Computed values

## BaCdS2 [Pnma]
HISS results
calculated lowest direct band-gap energy E_dir: 3.164 eV

## MoTa2Ti6(11-20) surface [P-3, No. 147], 7.8 Å film
SevenNet-l3i5 (machine-learned potential) results
remark: doubtful
surface energy γ: 1.6 J/m2

## IrO8V2W [Imm2, No. 44], In(V) center (site 2 of 2), 1 in 6
DFT-r2SCAN results
lattice constant a: 6.525 Å
b: 6.600 Å
c-axis lattice parameter: 5.999 Å
average distance from the dopant site to its 6 nearest neighbors: 2.131 Å
per-atom volume change ΔV/V0: 2.154 %

## Au3V [I4/mmm, No. 139]
DFT-r2SCAN results
lattice constant a: 4.124 Å
c-axis lattice parameter: 7.941 Å

## Cl6Cs2Mn(110) surface [Fm-3m, No. 225], 14.3 Å film
DFT-HSE06 results
surface energy γ: 0.1 J/m2

## double perovskite AlNbO6Sr2, Rh(Al) center, 1 in 4
vdW-DF3-opt1 results
ΔE_sub: 6.2 eV

## Ga4NP2Sb [Pmm2, No. 25], neutral Vac(Ga) center (next to 2 N), 32-atom cell, from the pure elements
r2SCAN+SOC results
remark: doubtful: it includes the strain energy of another functional's geometry
defect formation enthalpy ΔHf: 0.2 eV

## In3PdRh2Y3 [P-62m, No. 189]
PET-MAD-S 1.6 (machine-learned potential) results
B0: 94 GPa

## Ag2GeHgS2Te2 [C2, No. 5]
PBEsol+D3(BJ) results
remark: doubtful: it includes the strain energy of another functional's geometry
Ag2HgGeTe4–Ag2HgGeS4 mixing energy (I-4 endmembers as reference): 24.73 meV per atom

## Mg3La4Ge [P4/mmm], (110) surface, 11.1 Å film
DFT-PBEsol results
work function: 3.3 eV

## In2SSe [Imm2, No. 44], nanosheet, 2 layers
PBEsol+D3(BJ) results
ionization potential (IP): 5.8 eV

## HfZr2STe5 [Cm], sheet, 2 layers
r2SCAN+D3(BJ) results
work function: 5.0 eV